Simulation summary

rhombohedral indium gallium zinc oxide [R3m], beryllium-for-indium substitution, 1 of 4 replaced by r²SCAN => computed widest gap near the Fermi level 1.977 eV, computed gap between filled and empty levels 0.000 eV [observed: undoped InGaZnO4 (phase not stated): band gap 3.4 eV]
orthorhombic Pb₃SnSe₃Te [Amm2] by SOGGA11-X => computed widest gap near the Fermi level 1.497 eV, computed gap between filled and empty levels 1.497 eV